Task: estimate the r²SCAN result for CeFeGe₃ [I4mm].
Answer: density 7.40 g/cm³, energy above competing phases 18 meV/atom, cohesive energy 4.48 eV/atom and states at Fermi level 0.50 per eV per atom